DFT results

With PET-MAD-S 1.6 (machine-learned potential), we obtain for the (11-20) surface of RaCd2As2 [P-3m1] (9.1 Å film) a surface energy of 0.6 J/m2.
With r2SCAN, we obtain for S substituting for P (next to 1 B) in InAlBP3 [P3m1] (1 in 27) a lattice constant a of 3.750 Å, a lattice constant c of 9.440 Å, a mean distance from the doped site to its nearest neighbour of 2.026 Å and a change in volume per atom of -0.267 %.
With r2SCAN, we obtain for a substitutional Hf impurity at the Sr site in BaSrRhGe [R3m] (1 of 7 replaced) a density of states within about 0.4 eV of the Fermi level of 0.851 states/eV per atom.
With HSE06, we obtain for the (11-20) surface of Lu2O2Se [P-3m1] (3.7 Å film) a mean distance to the nearest neighbour of 2.224 Å, a distance between the film's outermost nuclei of 2.319 Å and a shortest distance between two atoms of 2.065 Å.
With rVV10, we obtain for an isolated sheet of TaWO$_4$ [Cm] (1 layer thick) a work function of 7.3 eV.
With PBEsol, we obtain for the (10-11) surface of Rh3Sn4 [R-3m] (7.0 Å film) a density of states within about 0.2 eV of the Fermi level of 0.586 states/eV per atom.
With r2SCAN, we obtain for Mg$_2$Pd$_3$Sn [P$\bar{3}$m1] a lattice constant a of 4.529 Å, a lattice constant c of 5.531 Å, a density of 8.225 g/cm³, a mean distance to the nearest neighbour of 2.741 Å and a shortest distance between two atoms of 2.729 Å.
Calculations on the (100) surface of Ta3Mo5 [I4/mmm] (11.2 Å film) with r2SCAN yield a mean distance to the nearest neighbour of 2.716 Å, a distance between the film's outermost nuclei of 8.974 Å and a shortest distance between two atoms of 2.630 Å.
With BEEF-vdW, we obtain for Mg$_4$PdZn$_2$ [R$\bar{3}$m] a density of states within about 0.2 eV of the Fermi level of 0.323 states/eV per atom.
Calculations on the (001) surface of BaIrP [Cmce] (7.7 Å film) with r2SCAN+SOC (remark: doubtful: it includes the strain energy of another functional's geometry) yield a surface energy of 1.3 J/m2.
Calculations on a neutral Ge-on-Si antisite defect (site 3 of 3) in ordered Sn$_{0.0625}$Ge$_{0.75}$Si$_{0.1875}$ [Pm] (32-atom simulation cell, with respect to the elemental phases) with HSE06 yield a formation energy of 0.0 eV.
With rVV10, we obtain for HfTa2Te6 [C2/m] a formation energy of -0.4 eV/atom.
With r2SCAN+D3(BJ), we obtain for the (0 0 1) face of Ca$_2$W$_2$N$_5$ [C2/m] (22.8-Å-thick slab) a surface energy of 1.0 J/m2.
With HISS, we obtain for a substitutional In impurity at the Ga site in Mg$_5$GaSn [P4/mmm] (1 of 8 replaced) (remark: doubtful) a density of states within about 0.4 eV of the Fermi level of 0.222 states/eV per atom.
Calculations on a substitutional Br impurity at the Cl site in CdC$_4$N$_2$H$_4$Cl$_2$ [C2/m] (1 of 4 replaced) with PBEsol+D3 (remark: doubtful: it includes the strain energy of another functional's geometry) yield a substitution energy of 0.3 eV.
Calculations on a neutral O vacancy (site 3 of 4) in ZrVSi2O7 [C2] (33-atom cell) with EV93 yield a net spin moment of the cell of 9.002 μB and a largest spin moment on one atom of 2.548 μB.